Simulation summary

With r2SCAN, we obtain for interstitial H in GaAl3O6 (R-3) a binding energy Eb of one inserted H atom of -3.45 eV, a change in cell volume induced by one extra hydrogen atom of 2.4 Å^3 and a H-induced change in net cell magnetic moment (one atom added) of 1 μB.
With r2SCAN, we obtain for an interstitial H atom (H_i) in NbRuP (Pnma, orthorhombic) a binding energy Eb of one inserted H atom of -0.75 eV, a change in cell volume induced by one extra hydrogen atom of 2.3 Å^3 and a H-induced change in net cell magnetic moment (one atom added) of 0.00 μB.
With r²SCAN+U, we obtain for an interstitial H atom (H_i) in La18Ni12O41 (Cm, monoclinic) (remark: may include the filling of a band) a binding energy Eb of one inserted H atom of 0.52 eV.
Calculations on an interstitial H atom (H_i) in FeIr2 (Immm, orthorhombic) with r2SCAN yield a binding energy Eb of one inserted H atom of -0.63 eV, a change in cell volume induced by one extra hydrogen atom of 3.5 Å^3, a H-induced change in net cell magnetic moment (one atom added) of 0.43 μB and a loss of net moment upon insertion of a single hydrogen atom of -0.43 μB.
Calculations on an interstitial H atom (H_i) in SrGa4 (I4/mmm, tetragonal) with r2SCAN yield a binding energy Eb of one inserted H atom of -0.68 eV, a change in cell volume induced by one extra hydrogen atom of 7.2 Å^3 and a H-induced change in net cell magnetic moment (one atom added) of 0.00 μB.
With r2SCAN, we obtain for interstitial H in Zr2V2C3 (C2/m) a binding energy Eb of one inserted H atom of 0.56 eV, a change in cell volume induced by one extra hydrogen atom of 1.1 Å^3 and a H-induced change in net cell magnetic moment (one atom added) of 0.00 μB.
With r2SCAN, we obtain for interstitial H in kotulskite (PdTe) (P63/mmc) a binding energy Eb of one inserted H atom of -0.93 eV, a change in cell volume induced by one extra hydrogen atom of 8.4 Å^3 and a H-induced change in net cell magnetic moment (one atom added) of 0.00 μB.
With r2SCAN, we obtain for an interstitial H atom (H_i) in ZrTi4N (C2/c, monoclinic) a binding energy Eb of one inserted H atom of 0.73 eV, a change in cell volume induced by one extra hydrogen atom of 2.8 Å^3 and a H-induced change in net cell magnetic moment (one atom added) of 0.00 μB.
With PBEsol, we obtain for interstitial H in ZrGe2 (Cmcm) a binding energy Eb of one inserted H atom of -0.87 eV, a change in cell volume induced by one extra hydrogen atom of 4.2 Å^3 and a H-induced change in net cell magnetic moment (one atom added) of 0.00 μB.
Calculations on an interstitial H atom (H_i) in WRh5 (Cmmm, orthorhombic) with r2SCAN yield a binding energy Eb of one inserted H atom of -0.09 eV, a change in cell volume induced by one extra hydrogen atom of 2.5 Å^3 and a H-induced change in net cell magnetic moment (one atom added) of 0.00 μB.
Calculations on interstitial H in CsPd2Sn (Pmmn) with r2SCAN yield a binding energy Eb of one inserted H atom of 0.09 eV, a change in cell volume induced by one extra hydrogen atom of 10.2 Å^3 and a H-induced change in net cell magnetic moment (one atom added) of 0.00 μB.
Calculations on an interstitial H atom (H_i) in Fe4Pt (I4/m, tetragonal) with r2SCAN yield a binding energy Eb of one inserted H atom of -0.40 eV, a change in cell volume induced by one extra hydrogen atom of 2.5 Å^3, a H-induced change in net cell magnetic moment (one atom added) of -0.36 μB and a loss of net moment upon insertion of a single hydrogen atom of 0.36 μB.
Calculations on an interstitial H atom (H_i) in Y5InTe4 (Immm, orthorhombic) with r²SCAN+rVV10 yield a binding energy Eb of one inserted H atom of 0.05 eV and a change in cell volume induced by one extra hydrogen atom of 1.4 Å^3.
Calculations on an interstitial H atom (H_i) in NiAuIn2 (P-3m1, trigonal) with r2SCAN yield a binding energy Eb of one inserted H atom of -0.44 eV, a change in cell volume induced by one extra hydrogen atom of 4.8 Å^3 and a H-induced change in net cell magnetic moment (one atom added) of 0.00 μB.
Calculations on an interstitial H atom (H_i) in α-cobalt (P63/mmc, hexagonal) with r2SCAN yield a binding energy Eb of one inserted H atom of -0.05 eV, a change in cell volume induced by one extra hydrogen atom of 3.6 Å^3, a H-induced change in net cell magnetic moment (one atom added) of 0.39 μB and a loss of net moment upon insertion of a single hydrogen atom of -0.39 μB.
Calculations on an interstitial H atom (H_i) in Zr8N7 (C2/m, monoclinic) with r2SCAN yield a binding energy Eb of one inserted H atom of 0.36 eV, a change in cell volume induced by one extra hydrogen atom of -0.4 Å^3 and a H-induced change in net cell magnetic moment (one atom added) of 0.00 μB.
Calculations on interstitial H in ThMg16Al12 (I-43m) with r2SCAN yield a binding energy Eb of one inserted H atom of -0.27 eV, a change in cell volume induced by one extra hydrogen atom of 3.1 Å^3 and a H-induced change in net cell magnetic moment (one atom added) of 0.00 μB.
Calculations on an interstitial H atom (H_i) in Hf2BBi (P63/mmc, hexagonal) with r2SCAN yield a binding energy Eb of one inserted H atom of 0.01 eV, a change in cell volume induced by one extra hydrogen atom of 2.0 Å^3 and a H-induced change in net cell magnetic moment (one atom added) of 0.00 μB.
Calculations on an interstitial H atom (H_i) in Ni5Si2 (Cccm, orthorhombic) with r2SCAN yield a binding energy Eb of one inserted H atom of -0.01 eV, a change in cell volume induced by one extra hydrogen atom of 2.1 Å^3 and a H-induced change in net cell magnetic moment (one atom added) of 0.00 μB.
Calculations on an interstitial H atom (H_i) in Hf4TiN5 (R-3m, rhombohedral) with r2SCAN yield a binding energy Eb of one inserted H atom of -1.45 eV, a change in cell volume induced by one extra hydrogen atom of 3.3 Å^3 and a H-induced change in net cell magnetic moment (one atom added) of 0.00 μB.
With r2SCAN, we obtain for an interstitial H atom (H_i) in Sc8ZrN6 (R-3, rhombohedral) a binding energy Eb of one inserted H atom of 0.70 eV, a change in cell volume induced by one extra hydrogen atom of -0.8 Å^3 and a H-induced change in net cell magnetic moment (one atom added) of 0.00 μB.
With PBEsol, we obtain for an interstitial H atom (H_i) in YZr3N4 (Pm-3m, cubic) a binding energy Eb of one inserted H atom of -1.34 eV, a change in cell volume induced by one extra hydrogen atom of 3.3 Å^3 and a H-induced change in net cell magnetic moment (one atom added) of 0.00 μB.
With r2SCAN, we obtain for an interstitial H atom (H_i) in Pt5Te4 (P21/c, monoclinic) a binding energy Eb of one inserted H atom of -0.19 eV, a change in cell volume induced by one extra hydrogen atom of 5.2 Å^3 and a H-induced change in net cell magnetic moment (one atom added) of 0.00 μB.
With r2SCAN, we obtain for an interstitial H atom (H_i) in Ni2Sn (P63/mmc, hexagonal) a binding energy Eb of one inserted H atom of -0.37 eV, a change in cell volume induced by one extra hydrogen atom of 3.9 Å^3 and a H-induced change in net cell magnetic moment (one atom added) of 0.00 μB.